Calculated properties

When AlPd2Sr2 [Fdd2] (crystal structure from r2SCAN, cell edges c, a, b in order of increasing length) is calculated with r²SCAN, the ballistic conductance per unit area across the (111) plane is 0.224 ×10¹⁵ S/m².
We ran TASK on L21 AlCu2Zr (remark: not checked against measurements) and found that its ballistic conductance per unit area across the (001) plane is 0.564 ×10¹⁵ S/m², its ballistic conductance per unit area across the (110) plane is 0.602 ×10¹⁵ S/m², its ballistic conductance per unit area across the (111) plane is 0.641 ×10¹⁵ S/m² and its ballistic conductance per area, mean over all planes is 0.607 ×10¹⁵ S/m².
We ran r²SCAN on 1T-RhTe2 [P-3m1] (r2SCAN structure) (remark: without dispersion, so weakly bound layers or chains may lie too far apart) and found that its ballistic conductance per unit area across the (0001) plane is 0.440 ×10¹⁵ S/m², its ballistic conductance per unit area across the (10-10) plane is 0.608 ×10¹⁵ S/m², its ballistic conductance per unit area across the (11-20) plane is 0.606 ×10¹⁵ S/m² and its ballistic conductance per unit area across the (10-11) plane is 0.564 ×10¹⁵ S/m².
We ran PBEsol on AuCaGa [Pnma] (DFT-r2SCAN optimised structure, b0 < a0 < c0) and found that its ballistic conductance per unit area across the (001) plane is 0.426 ×10¹⁵ S/m², its ballistic conductance per unit area across the (100) plane is 0.322 ×10¹⁵ S/m², its ballistic conductance per unit area across the (010) plane is 0.437 ×10¹⁵ S/m², its ballistic conductance per unit area across the (110) plane is 0.405 ×10¹⁵ S/m², its ballistic conductance per unit area across the (101) plane is 0.398 ×10¹⁵ S/m² and its ballistic conductance per unit area across the (011) plane is 0.453 ×10¹⁵ S/m².
We ran r2SCAN + spin-orbit coupling on Li4RhH4 [I4/m] (r2SCAN structure) and found that its ballistic conductance per unit area across the (001) plane is 0.421 ×10¹⁵ S/m², its ballistic conductance per unit area across the (100) plane is 0.319 ×10¹⁵ S/m², its ballistic conductance per unit area across the (110) plane is 0.310 ×10¹⁵ S/m², its ballistic conductance per unit area across the (101) plane is 0.417 ×10¹⁵ S/m² and its ballistic conductance per unit area across the (111) plane is 0.403 ×10¹⁵ S/m².
We ran LAK on YNiAl [P-62m] (r2SCAN structure) and found that its ballistic conductance per unit area across the (0001) plane is 0.778 ×10¹⁵ S/m², its ballistic conductance per unit area across the (10-10) plane is 0.444 ×10¹⁵ S/m², its ballistic conductance per unit area across the (11-20) plane is 0.453 ×10¹⁵ S/m² and its ballistic conductance per unit area across the (10-11) plane is 0.740 ×10¹⁵ S/m².
When CInZr2 MAX phase (r2SCAN-relaxed structure) is calculated with LAK, the ballistic conductance per unit area across the (0001) plane is 0.134 ×10¹⁵ S/m², the ballistic conductance per unit area across the (10-10) plane is 0.421 ×10¹⁵ S/m², the ballistic conductance per unit area across the (11-20) plane is 0.400 ×10¹⁵ S/m² and the ballistic conductance per unit area across the (10-11) plane is 0.417 ×10¹⁵ S/m².
We ran LAK on B33 NiZr [Cmcm] (geometry optimized at the r²SCAN level, axis convention a < c < b) (remark: the lattice has imaginary phonons at 295 K in one or more functionals) and found that its ballistic conductance per unit area across the (001) plane is 0.395 ×10¹⁵ S/m², its ballistic conductance per unit area across the (100) plane is 0.548 ×10¹⁵ S/m², its ballistic conductance per unit area across the (010) plane is 0.432 ×10¹⁵ S/m², its ballistic conductance per unit area across the (110) plane is 0.541 ×10¹⁵ S/m², its ballistic conductance per unit area across the (101) plane is 0.518 ×10¹⁵ S/m² and its ballistic conductance per unit area across the (011) plane is 0.398 ×10¹⁵ S/m².
We ran r²SCAN on MoPt2-type Ni2V (relaxed using the r2SCAN functional, a the shortest axis and c the longest) and found that its ballistic conductance per unit area across the (111) plane is 1.33 ×10¹⁵ S/m².
When As2CaPd2 [I4/mmm] (r2SCAN-relaxed structure) is calculated with PBEsol, the ballistic conductance per unit area across the (001) plane is 0.645 ×10¹⁵ S/m², the ballistic conductance per unit area across the (100) plane is 0.456 ×10¹⁵ S/m², the ballistic conductance per unit area across the (110) plane is 0.464 ×10¹⁵ S/m², the ballistic conductance per unit area across the (101) plane is 0.488 ×10¹⁵ S/m² and the ballistic conductance per unit area across the (111) plane is 0.476 ×10¹⁵ S/m².
When InLi2 [Cmcm] (crystal structure from r2SCAN, cell edges c, a, b in order of increasing length) is calculated with HSE06, the ballistic conductance per unit area across the (001) plane is 0.553 ×10¹⁵ S/m², the ballistic conductance per unit area across the (100) plane is 0.458 ×10¹⁵ S/m², the ballistic conductance per unit area across the (010) plane is 0.344 ×10¹⁵ S/m², the ballistic conductance per unit area across the (110) plane is 0.450 ×10¹⁵ S/m², the ballistic conductance per unit area across the (101) plane is 0.496 ×10¹⁵ S/m² and the ballistic conductance per unit area across the (011) plane is 0.541 ×10¹⁵ S/m².
We ran r2SCAN + spin-orbit coupling on antiperovskite CInLa3 (r2SCAN-relaxed structure) and found that its ballistic conductance per unit area across the (001) plane is 0.181 ×10¹⁵ S/m², its ballistic conductance per unit area across the (110) plane is 0.178 ×10¹⁵ S/m² and its ballistic conductance per unit area across the (111) plane is 0.179 ×10¹⁵ S/m².